## cubic BN, F interstitial defect (F_i), charge +1
PBEsol results
remark: from a small supercell, whose images affect the defect strongly
distance from F to N (the nearest N): 1.38 Å
stretching force constant between F and N (the nearest N): 24.8 eV/Å²
distance from F to B (the nearest B): 1.38 Å
stretching force constant between F and B (the nearest B): 22.4 eV/Å²
distance from F to N (the 2nd nearest N): 1.88 Å
stretching force constant between F and N (the 2nd nearest N): 17.0 eV/Å²